Formula  Space group  Case  Method  Volume [Å³ per atom]
Ti2Hf3Nb2C7 (titanium hafnium niobium carbide)  Imm2  pressurized to 10 GPa  DFT (PBEsol)  10.8